[r2SCAN-L] ZrSi2C3 [Imm2], -3.6% biaxial strain in the (100) plane: calculated E_g (direct) = 0.264 eV
[r2SCAN+SOC] Y4HfZrN6 [C2/m], -3.6% biaxial strain in the (001) plane: cell volume per atom = 12.8 Å^3/atom